DFT results

Compound; Space group; Theory; Result
Cu3 Mg1 Sc1 Se4; P-43m; r2SCAN meta-GGA; "average Cu Bader charge 0.33 e; average Mg Bader charge 1.67 e; average Sc Bader charge 1.64 e; average Se Bader charge -1.07 e"
Na2 Np1 S4 Tl1; P2/m; r2SCAN meta-GGA; "average Na Bader charge 0.87 e; average Tl Bader charge 0.64 e; average Np Bader charge 2.02 e; average S Bader charge -1.10 e"
Nd1 S2 Tl1; R-3m; r2SCAN+rVV10; "average Tl Bader charge 0.61 e; average Nd Bader charge 1.94 e; average S Bader charge -1.27 e"
Ba1 Bi4 Sr5; C2/m; r2SCAN+rVV10; "average Ba Bader charge 1.21 e; average Sr Bader charge 1.35 e; average Bi Bader charge -1.99 e"
Gd1 O2 Y1; R-3m; r2SCAN meta-GGA; "average Gd Bader charge 0.78 e; average Y Bader charge 2.19 e; average O Bader charge -1.49 e"
Ag3 La1 S3; R-3; r2SCAN meta-GGA; "average Ag Bader charge 0.38 e; average La Bader charge 1.88 e; average S Bader charge -1.00 e"
Ag1 In1 Sn3; C2/m; r2SCAN meta-GGA; "average Ag Bader charge -0.32 e; average In Bader charge 0.21 e; average Sn Bader charge 0.04 e"
BaCaB12; Fm-3m; r2SCAN meta-GGA; "average Ba Bader charge 1.43 e; average Ca Bader charge 1.59 e; average B Bader charge -0.25 e"
Cu3 Ni4 Zn2; C2/m; r2SCAN meta-GGA; "average Ni Bader charge -0.13 e; average Cu Bader charge -0.02 e; average Zn Bader charge 0.28 e"
Ir1 O8 Ru3; Immm; r2SCAN meta-GGA; "average Ru Bader charge 1.86 e; average Ir Bader charge 1.90 e; average O Bader charge -0.94 e"
Au1 Cu1 Pd1 Sc1; I-4m2; r2SCAN meta-GGA; "average Sc Bader charge 1.65 e; average Pd Bader charge -0.60 e; average Cu Bader charge -0.12 e; average Au Bader charge -0.92 e"
Ba2 In7 Mg12; P-3; r2SCAN meta-GGA; "average Ba Bader charge 1.19 e; average Mg Bader charge 1.34 e; average In Bader charge -2.64 e"